Calculated properties

[ωB97M-V//ωB97X-D3(BJ)] gaseous Rh(iPr-amd)(C2H4), name: (N,N'-diisopropylacetamidinato)(ethylene)rhodium: Rh 4d share of the orbital emptied by vertical ionization = 72 %, N 2p share of the orbital emptied by vertical ionization = 22 %, root-mean-square radius of the orbital emptied by vertical ionization = 1.5 Å
[r²SCAN on HSE06 geometries] A-lanthana, Y_{La}–Si_{La}, charge 0, spin 1/2, about Cs symmetry, nucleus: La with 7 O at 2.37 to 2.75 Å, 7.0 Å from the atom with the most spin (remark: this charge is never the stable one; the isotropic part lacks core polarization): isotropic ¹³⁹La hyperfine coupling a = 11.4 MHz, axial ¹³⁹La hyperfine coupling b (A∥ = a + 2b) = -0.32 MHz